Calculations on oxygen vacancy in amorphous In–Ga–Zn–O (In:Ga:Zn = 3:1:2) (site mean) with HSE06 (relaxed in HSE06) (remark: a learned potential made the glass; not checked against measurements) yield a minimum single-hop barrier for vacancy migration, q = +2 of 0.62 eV.
Calculations on H interstitial in 1:1:2 (In:Ga:Zn) amorphous In-Ga-Zn oxide (site mean) with HSE06 (remark: a learned potential made the glass; not checked against measurements; in r2SCAN it would probably ionise first at some sites) yield a ΔE‡ of the lowest-barrier H hop among metals, defect charge -1 of 0.80 eV.
Calculations on a doubly H-occupied O vacancy in amorphous indium zinc oxide (In/Zn = 5/1) (site mean) with HSE06 (remark: a learned potential made the glass; not checked against measurements; a larger cell would probably lower r2SCAN's barrier at some sites) yield a smallest single-jump barrier from two H on metal atoms to one on a metal and one in an OH group in the 0 charge state of 1.08 eV.
With HSE06, we obtain for substitutional hydrogen on an oxygen site, H_O, in amorphous indium gallium zinc oxide (In:Ga:Zn = 3:1:1) (site mean) (remark: a learned potential made the glass; not checked against measurements; in r2SCAN it would probably ionise first at some sites) a minimum barrier for a single hop converting M–H to hydroxyl, q = +1 of 1.14 eV and a ΔE‡ of the lowest-barrier H hop among metals, defect charge +1 of 1.39 eV.